{"compound": "ZnCdO2", "space_group": "P-4m2, no. 115", "system": "+1.5% shear strain between [110] and [001]", "method": "WC", "energy relative to the unstrained cell [meV/atom]": 0.259, "shear stress [GPa]": 0.460}
{"compound": "BiSbTe3", "system": "isolated sheet, +1.5% biaxial strain in its plane", "method": "GGA-PBE", "energy relative to the unstrained cell [meV/atom]": 2.882, "mean in-plane stress, positive in tension [N/m]": 0.998}
{"compound": "SnGe", "space_group": "Pmma, no. 51", "system": "+1.6% uniaxial strain along [100], other dimensions held", "method": "LAK", "energy relative to the unstrained cell [meV/atom]": 2.163, "uniaxial stress, positive in tension [GPa]": 1.371}
{"compound": "Ga3PSb2", "space_group": "Imm2, no. 44", "system": "-2.4% biaxial strain in the (010) plane", "method": "MACE-MPA-0 (machine-learned potential)", "energy relative to the unstrained cell [meV/atom]": 11.08, "mean in-plane stress, positive in tension [GPa]": -2.874}
{"compound": "Sn3SiO8", "space_group": "R-3, no. 148", "system": "+0.8% biaxial strain in the (0001) plane", "method": "MACE-MPA-0 (machine-learned potential)", "energy relative to the unstrained cell [meV/atom]": 2.122, "mean in-plane stress, positive in tension [GPa]": 4.030}
{"compound": "magnesium germanium nitride", "space_group": "P3m1, no. 156", "system": "-0.75% biaxial strain in the (0001) plane", "method": "PBE+D3(BJ)", "energy relative to the unstrained cell [meV/atom]": 1.466, "mean in-plane stress, positive in tension [GPa]": -2.439}
{"compound": "BiSbS3", "space_group": "C2, no. 5", "system": "+1% biaxial strain in the (001) plane", "method": "CHGNet 0.3.0 (machine-learned potential)", "energy relative to the unstrained cell [meV/atom]": 0.616, "mean in-plane stress, positive in tension [GPa]": 0.086}
{"compound": "Nb2SrLi2O7", "space_group": "I4/mmm, no. 139", "system": "+2% biaxial strain in the (001) plane", "method": "PBE+D2", "remark": "doubtful: it includes the strain energy of another functional's geometry", "energy relative to the unstrained cell [meV/atom]": -0.187}